First-principles data

formula & space group & method & result \\
\hline
Al$_{6}$N$_{5}$P & P31m & PET-MAD-S 1.6+D3(BJ) (machine-learned potential) & elastic stiffness coefficient c$_{44}$ 98.24 GPa; Poisson's ratio (Hill) 0.251; polycrystalline longitudinal sound velocity 10.11 km/s; polycrystalline transverse sound velocity 5.827 km/s; Debye temperature from elastic constants 850.5 K \\
ZrPd2Si2 & I4/mmm & PET-OMAD-S (machine-learned potential) & elastic stiffness coefficient c$_{44}$ 71.52 GPa; Poisson's ratio (Hill) 0.341; polycrystalline longitudinal sound velocity 5.651 km/s; polycrystalline transverse sound velocity 2.777 km/s; Debye temperature from elastic constants 372.5 K \\
ordered CdS$_{0.5}$Se$_{0.25}$Te$_{0.25}$ & I$\bar{4}$2m & Stillinger-Weber (force field) & elastic stiffness coefficient c$_{44}$ 36.32 GPa; Poisson's ratio (Hill) 0.256; polycrystalline longitudinal sound velocity 4.216 km/s; polycrystalline transverse sound velocity 2.416 km/s; Debye temperature from elastic constants 264.2 K \\
ZrTi$_{2}$Ag & P4/mmm & EAM (force field) & elastic stiffness coefficient c$_{44}$ 62.21 GPa; Poisson's ratio (Hill) 0.369; polycrystalline longitudinal sound velocity 4.651 km/s; polycrystalline transverse sound velocity 2.121 km/s; Debye temperature from elastic constants 265.9 K \\
Ga$_{7}$P$_{2}$As$_{4}$Sb & R3m & MACE-MPA-0 (machine-learned potential) & elastic stiffness coefficient c$_{44}$ 29.99 GPa; Poisson's ratio (Hill) 0.279; empirically predicted hardness H$_{V}$ 5.064 GPa; polycrystalline longitudinal sound velocity 4.736 km/s; polycrystalline transverse sound velocity 2.622 km/s; Debye temperature from elastic constants 303.1 K \\
SrCaAlGa & F-43m & PBEsol & elastic stiffness coefficient c$_{44}$ 38.88 GPa; free-carrier plasma energy averaged over all directions 4.803 eV; directionally averaged resistivity–mean free path product 14.84 10⁻¹⁶ Ω m²; Poisson's ratio (Hill) 0.234; polycrystalline longitudinal sound velocity 4.386 km/s; polycrystalline transverse sound velocity 2.586 km/s \\
WPd4 & I4/m & MACE-MPA-0 (machine-learned potential) & elastic stiffness coefficient c$_{44}$ 125.8 GPa; Poisson's ratio (Hill) 0.324; polycrystalline longitudinal sound velocity 4.957 km/s; polycrystalline transverse sound velocity 2.530 km/s; Debye temperature from elastic constants 340.4 K \\
Co$_{2}$NiGe$_{2}$ & R3m & PET-OMat-S (machine-learned potential) & elastic stiffness coefficient c$_{44}$ 43.70 GPa; Poisson's ratio (Hill) 0.362; polycrystalline longitudinal sound velocity 5.068 km/s; polycrystalline transverse sound velocity 2.356 km/s; Debye temperature from elastic constants 343.1 K \\
Zr$_{4}$InC$_{2}$Se & P$\bar{6}$m2 & SevenNet-0 (machine-learned potential) & elastic stiffness coefficient c$_{44}$ 48.54 GPa; Poisson's ratio (Hill) 0.322; polycrystalline longitudinal sound velocity 5.309 km/s; polycrystalline transverse sound velocity 2.723 km/s; Debye temperature from elastic constants 348.7 K \\
CrCu3As2 & P-4m2 & PET-OMat-S (machine-learned potential) & elastic stiffness coefficient c$_{44}$ 24.02 GPa; Poisson's ratio (Hill) 0.348 \\
ordered Sr$_{0.5}$Ca$_{1.5}$Ga & P4mm & PBEsol & elastic stiffness coefficient c$_{44}$ 20.99 GPa; free-carrier plasma energy averaged over all directions 3.951 eV; free-carrier plasma energy in the ab plane 4.095 eV; Drude plasma frequency for light polarized along c 3.647 eV; directionally averaged resistivity–mean free path product 16.83 10⁻¹⁶ Ω m²; in-plane ρ$_{0}$ × λ (⊥ c) 17.01 10⁻¹⁶ Ω m² \\
ordered Na$_{0.5}$Li$_{0.5}$SnBr$_{3}$ & R3 & PET-MAD-S 1.6 (machine-learned potential) & elastic stiffness coefficient c$_{44}$ 3.23 GPa; Poisson's ratio (Hill) 0.265; polycrystalline longitudinal sound velocity 1.667 km/s; polycrystalline transverse sound velocity 0.943 km/s; Debye temperature from elastic constants 97.95 K \\
MoTi$_{5}$N$_{6}$ & P4/mmm & PET-OMat-S (machine-learned potential) & elastic stiffness coefficient c$_{44}$ 93.74 GPa; Poisson's ratio (Hill) 0.293; polycrystalline longitudinal sound velocity 8.695 km/s; polycrystalline transverse sound velocity 4.708 km/s; Debye temperature from elastic constants 733.5 K \\
Mo$_{2}$Co & I4/mcm & PET-OMat-S (machine-learned potential) & elastic stiffness coefficient c$_{44}$ 106.3 GPa; Poisson's ratio (Hill) 0.331; polycrystalline longitudinal sound velocity 6.075 km/s; polycrystalline transverse sound velocity 3.054 km/s; Debye temperature from elastic constants 423.2 K \\
Mg$_{2}$Y$_{3}$Hf & P4/mmm & MACE-MPA-0 (machine-learned potential) & elastic stiffness coefficient c$_{44}$ 42.11 GPa; Poisson's ratio (Hill) 0.287; polycrystalline longitudinal sound velocity 3.930 km/s; polycrystalline transverse sound velocity 2.146 km/s; Debye temperature from elastic constants 236.4 K \\
LiIn2AlCl6 & Fm-3m & PBEsol & elastic stiffness coefficient c$_{44}$ 16.42 GPa; Poisson's ratio (Hill) 0.283; polycrystalline longitudinal sound velocity 3.831 km/s; polycrystalline transverse sound velocity 2.106 km/s; Debye temperature from elastic constants 247.9 K \\
NbRuIr & P6$_{3}$/mmc & MACE-MPA-0 (machine-learned potential) & elastic stiffness coefficient c$_{44}$ 76.63 GPa; Poisson's ratio (Hill) 0.351; polycrystalline longitudinal sound velocity 5.713 km/s; polycrystalline transverse sound velocity 2.735 km/s; Debye temperature from elastic constants 367.2 K \\
ordered Mg$_{0.25}$Cd$_{0.5}$Hg$_{0.25}$S & P3m1 & PET-MAD-S 1.6+D3(BJ) (machine-learned potential) & elastic stiffness coefficient c$_{44}$ 12.77 GPa; Poisson's ratio (Hill) 0.387; polycrystalline longitudinal sound velocity 4.050 km/s; polycrystalline transverse sound velocity 1.741 km/s; Debye temperature from elastic constants 201.6 K \\
ordered Ca$_{0.5}$Sr$_{0.5}$Se$_{0.5}$Te$_{0.5}$ & R3m & PET-MAD-S 1.6 (machine-learned potential) & elastic stiffness coefficient c$_{44}$ 33.34 GPa; Poisson's ratio (Hill) 0.238; polycrystalline longitudinal sound velocity 4.222 km/s; polycrystalline transverse sound velocity 2.476 km/s; Debye temperature from elastic constants 258.5 K \\
Mn$_{2}$IrGe & P4/mmm & PET-OMat-S (machine-learned potential) & elastic stiffness coefficient c$_{44}$ 90.62 GPa; Poisson's ratio (Hill) 0.285; polycrystalline longitudinal sound velocity 4.504 km/s; polycrystalline transverse sound velocity 2.470 km/s; Debye temperature from elastic constants 345.1 K \\
Tl3PS3 & R3m & PET-OMat-S (machine-learned potential) & elastic stiffness coefficient c$_{44}$ 3.29 GPa; Poisson's ratio (Hill) 0.351; polycrystalline longitudinal sound velocity 1.794 km/s; polycrystalline transverse sound velocity 0.860 km/s; Debye temperature from elastic constants 94.70 K \\
CsNaMg2As2 & P4mm & PET-OMat-S (machine-learned potential) & elastic stiffness coefficient c$_{44}$ 4.98 GPa; Poisson's ratio (Hill) 0.268; polycrystalline longitudinal sound velocity 3.221 km/s; polycrystalline transverse sound velocity 1.814 km/s; Debye temperature from elastic constants 193.8 K \\
Cs$_{4}$ZnSb$_{2}$ & R$\bar{3}$m & PET-OMAD-S (machine-learned potential) & elastic stiffness coefficient c$_{44}$ 5.72 GPa; Poisson's ratio (Hill) 0.238; polycrystalline longitudinal sound velocity 2.317 km/s; polycrystalline transverse sound velocity 1.359 km/s; Debye temperature from elastic constants 121.4 K \\
CaBi$_{2}$HfO$_{6}$ & R3 & MACE-MPA-0 (machine-learned potential) & elastic stiffness coefficient c$_{44}$ 32.50 GPa; Poisson's ratio (Hill) 0.341; polycrystalline longitudinal sound velocity 3.952 km/s; polycrystalline transverse sound velocity 1.943 km/s; Debye temperature from elastic constants 261.3 K \\